We ran r2SCAN+U on monoclinic K2CoCl2F4 [C2/m, monoclinic] and found that its Néel temperature is 1.3 K, its MFA critical temperature Tc is 2.0 K, its Curie-Weiss temperature θCW is -2.3 K, its energy span of the magnon dispersion is 1.1 meV, its spin-wave velocity along the fastest direction is 1.2 km/s and its spin-wave velocity along the slowest direction is 0.27 km/s.
We ran r2SCAN+U on MgFe2Mo2O8Cl2 [C2/m] and found that its Néel temperature is 31 K, its MFA critical temperature Tc is 68 K, its Curie-Weiss temperature θCW is -68 K, its energy span of the magnon dispersion is 8.8 meV, its spin-wave velocity along the fastest direction is 6.3 km/s and its spin-wave velocity along the slowest direction is 1.5 km/s.